4H-CSi, Ba substituting for C (BaC), lattice site of multiplicity 2 and Wyckoff letter b, bonded to 4 Si, bond lengths averaging 1.88 Å
functional: r2SCAN
remark: this charge state isn't settled
Q_Bader(Ba), q = +4: 1.28 e
Q_Bader(Ba), q = +1: 1.25 e